r²SCAN+SOC predicts that a (001) slab of tetragonal ZrTi2V2N5 (I4/mmm) (d_slab = 10.6 Å) has a work function Φ of 2.96 eV.